DFT results

CH2CCH2 adsorbate on the aluminum-terminated (001) face of θ-CuAl2 by detailed balance with unit sticking on RPBE//rev-vdW-DF2 (remark: the same calculation in rev-vdW-DF2 missed its lab check on binding energies) => log10 of the desorption rate constant in s⁻¹ (200 °C) 3.2, log10 of the desorption rate constant in s⁻¹ (300 °C) 5.7, log10 of the desorption rate constant in s⁻¹ (400 °C) 7.5